Calculated properties

Task: estimate the HISS result for an atomically thin sheet of In2SiS2Se (#2) (number of layers: 2).
Answer: computed smallest direct gap 2.288 eV and hole effective mass mh* harmonically averaged over directions 0.807 m₀

Task: estimate the HSE06 result for the (10-10) surface of Zn6Se5Te (#157) (slab thickness = 6.0 Å).
Answer: computed smallest direct gap 3.187 eV

Q: What does PBEsol give for the (101) surface of scheelite ZrGeO4 (slab thickness = 8.8 Å)?
A: The computed smallest direct gap is 3.375 eV.

Task: estimate the PBEsol result for a (100)-cut slab of RbMgAgTe2 (~9 Å thick).
Answer: computed smallest direct gap 1.427 eV

Q: What does HSE06 give for the (010) surface of In3Ga2PAs4 (#8) (slab thickness = 6.2 Å)?
A: The computed smallest direct gap is 1.399 eV.

Task: estimate the HSE06 result for the (001) surface of Bi2SO6 (#15) (slab thickness = 7.8 Å).
Answer: computed smallest direct gap 4.801 eV

Q: What does HSEsol give for a (100)-cut slab of RbCaSb (~11 Å thick, outermost Ca replaced by Mg)?
A: The computed smallest direct gap is 1.539 eV.

Task: estimate the HISS result for Cu2HgSiSSe3 (Cm).
Answer: computed smallest direct gap 1.565 eV